{"formula": "amorphous InGaZnO₄ with one O atom replaced by N", "case": "fourfold oxygen site, bonds of 1.88 and 1.96 Å to Ga, 2.08 Å to Zn and 2.28 Å to In before defect formation", "xc": "HISS", "remark": "a learned potential made the glass; not checked against measurements, and a related check on crystals missed; a single hole may be bound too weakly; one site in one model", "trap depth Ec − Et (0/+1) [eV]": 0.73, "trap depth Ec − Et (-1/0) [eV]": 1.50, "trap level Et − Ev (0/+1) [eV]": 2.83, "trap level Et − Ev (-1/0) [eV]": 2.06}
{"formula": "oxygen interstitial defect in amorphous In-Ga-Zn oxide of metal composition In:Ga:Zn = 1:1:4", "case": "at a site where it rests at charge 0 as a peroxide ion, with O bonded to Zn at 1.94 Å, Zn at 1.94 Å, In at 2.54 Å, and O bonded to In at 2.12 Å, Zn at 2.21 Å", "xc": "HSE06 (relaxed in HSE06)", "remark": "a learned potential made the glass; not checked against measurements, and a related check on crystals missed; the RPA puts such levels lower in energy; one site in one model", "trap depth Ec − Et (-2/0) [eV]": 1.00}
{"formula": "F dopant at the O site of amorphous In-Ga-O with cation ratio In:Ga = 3:1", "case": "at the oxygen site bound to gallium at 1.84 and 1.98 Å and to indium at 2.24 and 2.43 Å prior to defect formation", "xc": "HSE06 (relaxed in HSE06)", "remark": "a learned potential made the glass; not checked against measurements; one site in one model", "trap depth Ec − Et (-1/+1) [eV]": -1.34}
{"formula": "fluorine incorporated in place of oxygen in an amorphous oxide of In, Ga and Zn in the atomic ratio 1:1:2", "case": "on the oxygen site formerly bound to gallium at 1.92 Å, zinc at 1.94 and 2.03 Å and indium at 2.20 Å", "xc": "DD-PBE0", "remark": "a learned potential made the glass; not checked against measurements; one site in one model; the ion has left its site, so it's more like an interstitial near a neutral vacancy; includes a lasting rearrangement of the glass", "trap depth Ec − Et (-1/+1) [eV]": -0.32}
{"formula": "self-trapped holes (peroxide, charge state +2) in amorphous Ga-Zn-O (Ga:Zn = 2:1)", "case": "on atoms within a few angstroms of one oxygen site at the valence band top, originally bonded to zinc atoms at 1.81, 1.84 and 1.91 Å", "xc": "HSE06 hybrid DFT", "remark": "a learned potential made the glass; not checked against measurements, and a related check on crystals missed; one site in one model", "trap depth Ec − Et (0/+2) [eV]": 2.24, "trap level Et − Ev (0/+2) [eV]": 0.50}
{"formula": "interstitial O in amorphous In-Zn oxide (In:Zn = 2:1)", "case": "at a site where it rests at charge 0 as a peroxide ion, with O bonded to In at 2.11 Å, In at 2.23 Å, and O bonded to Zn at 1.97 Å, In at 2.20 Å", "xc": "DD-PBE0", "remark": "a learned potential made the glass; not checked against measurements, and a related check on crystals missed; a single hole may be bound too weakly; one site in one model", "trap depth Ec − Et (-1/0) [eV]": 0.26, "trap depth Ec − Et (-2/-1) [eV]": 1.03, "trap level Et − Ev (-1/0) [eV]": 2.36, "trap level Et − Ev (-2/-1) [eV]": 1.59}
{"formula": "chlorine incorporated in place of oxygen in an amorphous oxide of In, Ga and Zn in the atomic ratio 2:1:1", "case": "at the oxygen site bound to zinc at 1.99 and 2.02 Å and to indium at 2.15 and 2.17 Å prior to defect formation", "xc": "HISS", "remark": "a learned potential made the glass; not checked against measurements; one site in one model; includes a lasting rearrangement of the glass", "trap depth Ec − Et (-1/+1) [eV]": -0.10}
{"formula": "interstitial H in amorphous In-Zn-O with an In/Zn atomic ratio of 1/3", "case": "site average", "xc": "HSE06 (relaxed in HSE06)", "remark": "a learned potential made the glass; not checked against measurements; the RPA puts such levels lower in energy; some of its traps are shallow in r2SCAN, and may ionise in a larger cell", "trap depth Ec − Et (-1/+1) [eV]": -0.95, "+1/-1 defect level depth below the conduction band edge (positive = below EC), after any hop to a lower-energy site in each charge state [eV]": -0.93, "E_CBM − ε(+1/-1) (hydride only for q = -1) [eV]": -1.07}
{"formula": "fluorine incorporated in place of oxygen in an amorphous oxide of In, Ga and Zn in the atomic ratio 3:2:1", "case": "at the oxygen site bound to gallium at 1.88 and 1.89 Å and to indium at 2.25 and 2.29 Å prior to defect formation", "xc": "HSE06 (relaxed in HSE06)", "remark": "a learned potential made the glass; not checked against measurements; one site in one model; includes a lasting rearrangement of the glass", "trap depth Ec − Et (-1/+1) [eV]": -0.58}